Simulation summary

| formula | symmetry | system | method | remark | net magnetic moment [μB/atom] | measured |
|---|---|---|---|---|---|---|
| Ba3CaFe2O9 | P-3m1 | - | r2SCAN | not the ground state | 0.40 | - |
| MnPt2 | Immm | - | OFR2 | not the ground state | 1.25 | - |
| V2SnWS8 | Pmm2 | - | r2SCAN | - | 0.15 | - |
| Fe3PdB2 | Fmm2 | - | optB86b-vdW | - | 1.08 | - |
| MnNiF6 | R-3 | - | PBEsol | - | 0.62 | saturation moment per atom = 0.569 μB (LiSbF6 type, 4.2 K, magnetization vs 1/H) |
| FeRu3Al4 | P4/mmm | - | r2SCAN | - | 0.31 | - |
| MoCd4 | Im-3m | - | PBEsol | - | 0.44 | - |
| BaMnWO6 | P312 | -2% uniaxial strain along [11-20] | HSE06 | - | 0.33 | - |
| CaMoAsO6 | P312 | - | HSE06 | - | 0.11 | - |
| BaSrCoNiO6 | F-43m | - | AM05 | - | 0.36 | - |
| MgBeCu2F8 | P-1 | - | PBEsol | - | 0.17 | - |
| VPd2Pt | P4/mmm | ε_biax = -2.4% in the (100) plane, all other strains zero | LDA | - | 0.29 | - |
| LaMn2Sb2 | P-3m1 | - | r2SCAN+SOC | - | 0.00 | - |
| RbCrSe2 | I-4m2 | - | PBEsol+SOC | - | 0.75 | - |
| CoPt8 | I4/mmm | at a pressure of 5 GPa | r2SCAN | doubtful: two programs disagree under PBEsol | 0.45 | - |
| D019 MoCo3 | P63/mmc | - | LDA | - | 0.12 | - |
| Pd3FeAg2 | P4/mmm | - | PBEsol+SOC | - | 0.62 | - |
| Ni5Pb | R32 | - | PBEsol+SOC | - | 0.06 | - |
| V3MoS5Se3 | P3m1 | in the unit cell of W3MoS5Se3 | MS-PBEl | - | 0.24 | - |
| L12 FeCu3 | Pm-3m | - | EV93 | not the ground state | 0.66 | - |
| NdCuP2 | I-4m2 | - | HSE06 | - | 0.74 | - |
| Fe7Al2 | P-3m1 | - | HSE12s | - | 2.37 | - |
| La2Ni2O3N | Fmmm | - | HSE06 | - | 0.12 | - |
| WVS3Se | P3m1 | - | HSE06+D3(BJ) | - | 0.17 | - |
| FePd2Cu | P4/mmm | under uniaxial strain of +1.5% in the [001] direction | PBEsol+SOC | - | 0.88 | - |
| Mn3Al2Sn | P-3m1 | - | HSE06 | doubtful: it relaxed to a cell whose proportions differ from the given one's by over 8% | 2.00 | - |
| Nb2Mn3Si | R-3m | - | WC | - | 0.44 | - |
| ScVO3 | R3c | - | PBEsol+SOC | - | 0.40 | - |
| CoSi2N2S2 | C2/m | at a pressure of 2 GPa | revTPSS | - | 0.14 | - |
| 1T-VSe2 | P-3m1 | under uniaxial strain of -2% in the [0001] direction | LDA | - | 0.00 | - |
| Sr2CrNbO6 | C2/m | at 6 GPa | TASK | not the ground state | 0.30 | - |
| Fe6ZnSi | P4/mmm | - | r2SCAN | - | 1.84 | - |